Formula	Space group	Case	Theory	Remark	Substitution energy [eV]
H2MnPCO6	No. 12	Si_P, 1/4 substitution	HSE06	-	0.83
TaS4	C2/c	I substituting for S (site 4 of 4), 1 in 32	HSE06+D3(BJ)	doubtful: it includes the strain energy of another functional's geometry	0.53